[r²SCAN] CsPaTeO₆ (#74): pressure derivative of the band gap = 21.6 meV/GPa, calculated bandgap volume deformation potential α_V = -2.07 eV, calculated derivative of the smallest direct gap with respect to ln V = -2.07 eV, K = 95.5 GPa
[r2SCAN+U] Y₂CrVO₈ (#22): pressure derivative of the band gap = 2.0 meV/GPa, calculated bandgap volume deformation potential α_V = -0.27 eV, calculated derivative of the smallest direct gap with respect to ln V = 0.03 eV, slope of ln(magnetic moment) vs. ln(volume) = 0.37, K = 135 GPa
[r²SCAN] SrSnS₃ (#62): pressure derivative of the band gap = -16.3 meV/GPa, calculated bandgap volume deformation potential α_V = 0.90 eV, K = 55.4 GPa
[r2SCAN+U+rVV10] Al₂CrCl₈ (#29): pressure derivative of the band gap = -140 meV/GPa, calculated bandgap volume deformation potential α_V = 1.55 eV, calculated derivative of the smallest direct gap with respect to ln V = 1.53 eV, slope of ln(magnetic moment) vs. ln(volume) = 0.02, K = 11.1 GPa